Si(110) with a monolayer of H (one on each outermost Si atom), etch step (*Si)(*SiH)2SiF + H2O(g) → (*SiH)2SiF(OH) + *SiH (H2O breaking the Si-Si back bond), cell area 1.25 nm² by HSE06-D3(BJ)//r2SCAN+rVV10 (remark: its k-points omit Γ, so the gap may be too wide) → calculated band gap of the thin slab before the reaction step, including surface states 2.51 eV, energy of the highest occupied state of the initial slab, referenced to vacuum -5.69 eV, lowest unoccupied orbital energy of the initial slab on the absolute vacuum scale -3.18 eV, calculated HOMO–LUMO gap of the thin slab at the transition state, including surface states 2.41 eV, calculated electronic gap of the thin slab model with surface-bound products, counting surface states 2.55 eV
dissociative attachment process e + SiFCl3 → F + SiCl3⁻ in the gas phase by CCSD(T)//ωB97X-D3(BJ) (remark: not checked against measurements) → thermochemical threshold at 0 K 3.76 eV
a-InGaZnO (In:Ga:Zn = 2:1:3), O atom (neighbours Ga at 1.80 Å (which has 4 O), In at 2.15 Å (5 O), In at 2.19 Å (5 O); 2.53 Å from the defect) at an O vacancy holding one H (charge +1; as H on metal; the missing O was bonded to 1 In, 2 Ga and 1 Zn; nearest metals Ga at 1.8 Å, Zn at 2.0 Å, Ga at 2.3 Å, In at 2.6 Å and In at 3.3 Å) by LAK ΔSCF on r2SCAN geometries (remark: not checked against measurements; a learned potential made the glass; without the cell's charged background, about 0.2 eV higher per unit of positive charge) → ΔBE(O 1s) relative to the O mean in the defect-free film -0.21 eV
SiH2Cl2* → SiH2Cl* + Cl* on W(110) by r2SCAN+rVV10//rev-vdW-DF2 (remark: the same calculation in rev-vdW-DF2 missed its lab check; it probably has a faster way to split) → activation barrier relative to the adsorbed reactant 0.04 eV, E_a,app (from the gas-phase reactant) -3.12 eV
reduced-density amorphous InGaZnO4 (ρ = 4.75 g cm⁻³), O atom (bonded to 1 In and 3 Zn; 3.47 Å from the defect) at interstitial H (charge +1; as a hydroxyl; nearest metals Ga at 2.5 Å, In at 2.8 Å, In at 2.9 Å, In at 3.0 Å and In at 3.0 Å) by HSE06 on r2SCAN geometries (remark: such values missed their lab check; a learned potential made the glass; includes a lasting rearrangement of the glass) → ¹⁷O quadrupole coupling constant (C_Q) -1.08 MHz
free-standing Hf0.5Zr0.5O2 slab (parent phase: polar orthorhombic Pca21, orientation: (001), cation layers: 6), polar axis c, Hf and Zr in alternate planes, at +1.5% biaxial strain, with 1 × (OH⁻ added on the positive face and H⁺ added on the negative face) per 27 Å² cell by r2SCAN+rVV10 (remark: not checked against measurements) → average metal–oxygen bond distance for O bonded to 2 cations at the negatively poled surface 2.01 angstrom, average partial charge (Bader) of O with cation coordination number 2 at the negative polar surface -1.23 e, average metal–oxygen bond distance for O bonded to 3 cations at the negatively poled surface 2.18 angstrom, average partial charge (Bader) of O with cation coordination number 3 at the negative polar surface -1.35 e, average metal–oxygen bond distance for O bonded to 4 cations at the negatively poled surface 2.18 angstrom, average partial charge (Bader) of O with cation coordination number 4 at the negative polar surface -1.33 e
hydroxylated α-Al2O3(0001) slab carrying 15.3 bridging OH groups per square nanometer of surface, O atom (in C3H9HfO3; bonded to C and Hf; accepting an H bond from O; one of 3 alike) of the adsorbed product of the step O-H* + Hf(OMe)4 → O-Hf(OMe)3* + MeOH, θ = 0.73 nm⁻² by HSE06 ΔSCF on r2SCAN+rVV10 geometries (remark: its lab check passed, but had no case like this; the product may have lower forms) → O 1s binding energy (referenced to the vacuum level of the adsorbate-free surface, calibrated to one measured line) 535.03 eV, E_B(O 1s) − E_B(substrate O 1s) 0.88 eV
Al-substituted rutile TiO2 (16-f.u. supercell, 2 Al_Ti, 1 oxygen vacancy), SG Cm, 1 SQS cell, unstressed, ideal-rutile axes a ≤ b by LDA (remark: not checked against measurements; the cell is polar, so this may be a frozen ferroelectric's response; undoped rutile TiO2 comes out much too soft; includes local shifts around the defects) → ionic polarization calculated from formal charges 2.3 μC cm⁻²